Simulation summary

Calculations on a two-atom system of uncharged Mn and In in free space (lowest-energy spin-unrestricted solution found) with scalar-relativistic r²SCAN yield a mean-square total spin ⟨S²⟩ at a distance of 0.3 Å of 2.06, a mean-square total spin ⟨S²⟩ at a distance of 0.35 Å of 0.00, a mean-square total spin ⟨S²⟩ at a distance of 0.4 Å of 0.00, a mean-square total spin ⟨S²⟩ at a distance of 0.45 Å of 0.50, a mean-square total spin ⟨S²⟩ at a distance of 0.5 Å of 0.00 and a mean-square total spin ⟨S²⟩ at a distance of 0.6 Å of 0.00. With HSE06 on r²SCAN geometries, we obtain for an In atom (bonded to 5 O; to 4 O without the defect; 3.30 Å from the defect) at an O vacancy (charge +2; the missing O was bonded to 1 In, 1 Ga and 1 Zn; nearest metals Zn at 2.3 Å, In at 3.3 Å, Ga at 3.3 Å and In at 3.6 Å) in low-density non-crystalline InGaZnO4 (mass density 4.75 g/cm³) (remark: such values missed their lab check, which had only other elements; a learned potential made the glass) an indium-115 quadrupolar coupling C_Q of -318 MHz. With rev-vdW-DF2//r²SCAN+rVV10, we obtain for the reaction Cl(g) → Cl(surface) on Cl adsorbed on clean Pt(110), coverage 9.2 nm⁻² (0.87 nm² surface cell) (remark: r2SCAN+rVV10 missed its lab check; its electronic state is in doubt; r2SCAN+rVV10's magnetism here may be an artefact) a mean ΔE_rxn from zero up to this coverage of -2.98 eV. With rev-vdW-DF2, we obtain for a vacancy of P beside a vacancy of P in the same plane in free-standing monolayer phosphorene (remark: such values missed their lab check) a charge-state transition level (0/−1) referenced to the VBM of 1.29 eV, a charge-state transition level (0/−1) under the CBM of -0.51 eV and an ε(0/-1) − E_vac of -3.86 eV. Calculations on the band of the rock of SiH2 bonded to two Si (one mode per cell) at the reacting site before the step Cl* + H* → HCl(g) (with both atoms from the first of two neighbouring top atoms that aren't dimerised (SiH-Cl and SiH-H); each site atom also has an outer H) on H/Si(001)-(2×1) (fully covered apart from the reacting sites) (cell area 2.4 nm²) with r²SCAN+rVV10 (remark: less sure, as it couples to atoms that were held) yield a harmonic vibrational frequency of 383 cm^-1 and a harmonic frequency with H replaced by D of 300 cm^-1. Calculations on the recoil ejection of SiF3 from the surface of HF-modified H:Si0.5Ge0.5(100)-(2×1) (2.4 added HF/nm², originally one H per dimer atom) (SiF3 recoiling as a unit along the outward normal, bound to the surface by 1 Si–Ge bond, its Si initially 1.01 Å below the uppermost atom, 1.22 nm² supercell at 0 K) with r2SCAN meta-GGA (remark: on a coarse k-mesh that may miss the band edges) yield a computed band-gap energy of the slab before the impulse is applied of 1.86 eV. Calculations on CH2CNCH* dissociation to CH2CNC* + H* at the (111) surface of iridium with harmonic transition-state theory on optB88-vdW//rev-vdW-DF2 (remark: the same calculation in rev-vdW-DF2 missed its lab check on barriers) yield a log10(k1/s⁻¹), forward step, T = 200 °C of 5.4, a log10(k1/s⁻¹), forward step, T = 300 °C of 6.7, a log10(k1/s⁻¹), forward step, T = 400 °C of 7.6 and a 300 °C reverse rate constant per site at unit coverages, log10(k/s⁻¹) of 8.3. With HSE06 on r²SCAN geometries, we obtain for an O atom (bonded to 3 In and 1 Zn; 3.33 Å from the defect) at interstitial H (charge +1; as a hydroxyl; nearest metals In at 2.4 Å, Zn at 2.5 Å, In at 2.6 Å, Zn at 2.9 Å and In at 3.2 Å) in amorphous indium zinc oxide with an atomic In:Zn ratio of 5:1 (remark: such values missed their lab check; a learned potential made the glass) a ¹⁷O quadrupolar coupling constant C_Q of -3.14 MHz. With r²SCAN ΔSCF on r²SCAN+rVV10 geometries, we obtain for an F atom (in F5W; bonded to W, and to Hf of the surface; one of 2 alike) of reacted WF6 (split into F5W (on Hf and O) and F (on Hf)) on pristine (-111) facet of m-HfO2 (adsorbed at a surface density of 0.76 × 10¹⁴ per cm²) (remark: its lab check passed, but had no case like this; other products may be lower) a F 1s BE (vs. E_vac of the adsorbate-free surface, one-point calibration to experiment) of 689.62 eV. Calculations on aqueous [BF3-OH]⁻ (initial state, bond at the dash not yet attacked) with ωB97M-V/SMD//B3LYP-D4 yield a Wiberg bond order between the central B and the leaving O of 0.83, an intrinsic atomic orbital (IAO) charge on the B center of 1.08 e, an IAO charge q(O) of the leaving atom of -0.84 e, a highest occupied molecular orbital (HOMO) energy of -10.934 eV and an E(LUMO) (may correspond to a diffuse state) of 0.802 eV. With r²SCAN+rVV10, we obtain for SiMe3(OH) adsorbed on bare Ru(0001) (associative (non-dissociative) adsorption at 0.99 nm⁻²) a substrate deformation energy E_def,sub of 0.04 eV, an E_def(adsorbate) of 0.07 eV, an adsorbate-slab interaction energy, excluding deformation energies of -1.21 eV and a nonlocal correlation contribution to the adsorption energy (dispersion) of -0.48 eV. Calculations on Zn-doped InAs (F-43m, 2.8×10²⁰ cm⁻³, 1.56% of In sites substituted) (periodic doping, neutral charge state, lattice vectors held at pristine r2SCAN+rVV10 values, SOC off) with r2SCAN meta-GGA (remark: not checked against measurements) yield a rigid-band Fermi energy measured downward from the valence band edge of the dopant-free host at matched hole density of 0.115 eV and a D(EF) for rigid bands of the pure host at matched hole density of 3.7e+21 per eV per cm³. Calculations on MgAg2In (space group Fm-3m) ((110) top surface, current along [1-10], single crystal with fully diffuse surfaces) with r²SCAN + a Boltzmann size-effect model (remark: not checked against measurements; its bulk resistivity comes from a calculation that missed its lab check; the lattice has imaginary phonons at 295 K in one or more functionals) yield a resistivity at 295 K for a film thickness of 5 nm of 13.8 μΩ cm, a resistivity at 295 K for a film thickness of 10 nm of 10.2 μΩ cm and a resistivity at 295 K for a film thickness of 20 nm of 8.16 μΩ cm. With DFT-LDA, we obtain for the perovskite compound SrTiO3 ((111) film clamped to the lattice of CaRuO3, space group P-1, pseudocubic axes a ≤ b ≤ c) (remark: the same calculation in r2SCAN+rVV10 missed its lab check; r2SCAN+rVV10 missed a lab check of how strain shifts anatase's soft mode; omits the quantum motion that keeps real SrTiO3 non-polar) a soft-mode frequency ωs in the a direction of 106 cm^-1, a soft-mode frequency along the b axis of 106 cm^-1, a soft-mode frequency (E ∥ c) of 121 cm^-1, a soft-mode fraction of the ionic dielectric constant along a of 0.59, a soft-mode share of the b-axis lattice permittivity of 0.59 and a soft-mode fraction of the ionic dielectric constant along c of 0.85. Calculations on the reaction NH2* + BuNH2 → C4H10N* + NH3 (BuNH2 = butylamine) on amorphous Si3N4, surface groups: 4.3 NH2/nm² + 4.3 NH/nm² (1.16 nm² supercell) with r²SCAN+rVV10 (remark: not checked against measurements; its edge-sharing tetrahedra may be unusually reactive; one patch of a glass that a learned potential made; the slab has a lower form) yield an energy change of reaction from isolated reactants to adsorbed products of -0.69 eV, a net reaction energy with reactants and products at infinite separation of -0.20 eV and a desorption energy of the gaseous by-product of 0.48 eV. Calculations on the reaction Rh(cod)Cp(g) + 13 (CH3)2NNH2(g) → Rh(s) + 13 CH3NCH2(g) + 13 HCN(g) + 43/2 H2(g) (cod: 1,5-cyclooctadiene) with rev-vdW-DF2 (remark: this method missed its lab check, putting depositions too far uphill) yield a ΔE_elec of reaction of 24.10 eV, a reaction free energy ΔG(T = 200 °C, pi = 1 bar for each gas) of -5.73 eV, a reaction free energy ΔG(T = 300 °C, pi = 1 bar for each gas) of -10.64 eV and a reaction free energy ΔG(T = 400 °C, pi = 1 bar for each gas) of -15.61 eV.